{"formula": "underdense amorphous InGaZnO₄ of density 5.53 g/cm³", "case": "O atom (bonded to 1 In, 1 Ga and 1 Zn; to 1 In, 1 Ga and 2 Zn without the defect; 2.70 Å from the defect) at an O vacancy (charge +2; the missing O was bonded to 3 In and 1 Ga; nearest metals Ga at 2.1 Å, In at 2.4 Å, In at 2.4 Å, In at 2.6 Å and In at 3.1 Å)", "xc": "r2SCAN meta-GGA", "remark": "such values missed their lab check; a learned potential made the glass", "C_Q (e²qQ/h) of ¹⁷O [MHz]": 2.98, "asymmetry parameter of the nuclear quadrupole interaction": 0.66}